Formula; Symmetry; Theory; Remark; Result
β-dipotassium ditelluride; P6_3/mmc; r2SCAN+rVV10 with independent particles and HSE06's gap, where absorption reaches 1 per μm; -; optical absorption edge taken at α = 1 μm⁻¹ 1.49 eV
Cu3Au-type TiPt3; -; phonons alone in r2SCAN, at 300 K; -; electron λ_mfp (300 K, r2SCAN) 45.9 nm
DySbOS2; Pmn2_1; r2SCAN; -; cell volume per atom 20.9 A^3/atom
Cs2I3Br; C2/m; HSE06; -; calculated band gap 2.52 eV
ZnGaSbTe; R3m; r2SCAN+rVV10; without LO-TO splitting; maximum zone-center phonon frequency (no LO-TO splitting) 228 cm-1
NaIn(CO3)2; C2/c; HSE06; -; cell volume per atom 11.7 A^3/atom
NaLaO2; I41/amd; r2SCAN; -; "crystallographic density Dx 4.90 g/cm3; energy relative to competing phases -68 meV per atom; cohesive energy per atom 5.56 eV/atom"
Ti3Al; P63/mmc; linear response in r2SCAN; -; electron-phonon coupling constant 0.22
Au2(SO4)3; Cc; r2SCAN+rVV10; -; formation energy from the elements -0.92 eV/atom
YIn(BO3)2; R-3; the Bethe-Salpeter equation (on r2SCAN's bands); -; "first bright exciton's total oscillator strength 1.75 per nm³; exciton singlet–triplet splitting 146.8 meV; first bright exciton's oscillator strength in its most strongly absorbed polarisation 2.6 per nm³; BSE-calculated electron–hole binding energy of the lowest-lying spin-singlet exciton 0.653 eV; splitting between the lowest singlet and the lowest bright exciton 0.000 meV; energy spacing from the lowest singlet exciton (S1) to the first nondark one 0.000 meV"
YRhH; P4/mmm; r2SCAN; -; "electrical resistivity due to phonon scattering at 300 K in the direction of highest conductivity, calculated with r²SCAN 6.07 micro-ohm cm; maximum-to-minimum directional resistivity ratio from the r²SCAN functional 2.1; phonon contribution to the resistivity at 77 K (Ziman formula, r2SCAN meta-GGA) 1.80 micro-ohm cm; temperature coefficient of resistivity (TCR) due to electron-phonon scattering at 300 K, calculated with r2SCAN 0.391 % per K; electron momentum relaxation time at 300 K (Drude model) 16.2 fs; r2SCAN plasma frequency 5.68 eV"
Pb2CdSn2Te5; R-3m; HSE06; -; calculated band gap 0.49 eV